Computed values

Formula  System  Method  Remark  Result
hydroxylated m-ZrO2(-111) with 4.5 bridging OH groups per nm²  reaction O-Zr(C5H5)(NMe2)2* + O3 → O-Zr(NMe2)2(C5H5O3)* (oxidant's insertion; following O-H* + ZrCp(NMe2)3 → O-Zr(C5H5)(NMe2)2* + HNMe2; the grafted Zr is bonded to two O of the surface), surface supercell of 1.33 nm²  r2SCAN+rVV10  -  Bader charge of the reacting Zr atom at the transition state 2.37 e
isolated Cu⁰–Pb⁰ atom pair  classical trajectories on the repulsive branch of the lowest potential curve found, at the stated c.m. energy  scalar-relativistic LDA  not checked against measurements  momentum-transfer cross section at 100 eV 4.68 Å²; momentum-transfer cross section at 300 eV 3.06 Å²; momentum-transfer cross section at 1000 eV 1.72 Å²; momentum-transfer cross section at 3000 eV 0.957 Å²
a-In-Zn-O (cation ratio In:Zn = 1:1)  O atom (neighbours Zn at 1.91 Å (which has 4 O), Zn at 1.93 Å (3 O), In at 2.19 Å (5 O), In at 2.41 Å (6 O); 3.43 Å from the defect) at an O vacancy (charge +2; the missing O was bonded to 2 In and 1 Zn; nearest metals In at 2.0 Å, In at 2.1 Å, Zn at 2.8 Å, Zn at 3.3 Å and Zn at 3.5 Å)  LAK with a full core hole on r2SCAN geometries  such values missed their lab check; a learned potential made the glass  O K-edge absorption onset shift relative to the same atom without the defect 0.21 eV; E_centroid(with defect) − E_centroid(without defect) for the same atom's O K-edge absorption 0.26 eV
ZrO2 in the monoclinic P21/c phase with cation-site fractions of 6.25% Y and 3.12% Si and a compensating O-site vacancy fraction of 1.56%  unstressed, disorder represented by a single Zr29Y2SiO63 quasirandom cell  HSE06 on r2SCAN+rVV10 geometries  not checked against measurements  energy of the highest filled state with respect to the polar Pca2_1 phase's, with the anions as the alignment reference 0.01 eV; lowest unoccupied level relative to that of the polar Pca21 phase, aligned at the anions 0.09 eV
gas-phase reaction Co(MeCp)(CO)2 → Co(MeCp)(CO) + CO  -  PBE0-D3(BJ)  this method missed its lab check  BDE_298 139.4 kJ/mol; ΔS of reaction at T = 298 K and p = 1 bar 171 J/(mol K)
deprotonation of [Ag(OH)(H2O)] to [Ag(OH)2]⁻ and H⁺ in aqueous solution  -  ωB97M-V/C-PCM//B3LYP-D4 with no outer waters and a literature proton hydration energy  the same calculation in ωB97M-V/SMD missed its lab check  pKa value at 25 °C 12.5
the gas-phase dissociative ionization e⁻ + SiH(NSi2H6) → Si(NSi2H6) + H⁺ + 2 e⁻  -  CCSD(T)//ωB97X-D3(BJ)  not checked against measurements  minimum energy thermochemically required for the reaction at 0 K 16.80 eV
the gas-phase silylation Ti(N(CH3)2)2Cl2 + SiH4 → Ti(N(CH3)2)(SiH3)Cl2 + HN(CH3)2  -  PW6B95-D3(BJ)//ωB97X-D3(BJ)  not checked against measurements  enthalpy of reaction at 298 K 111.0 kJ/mol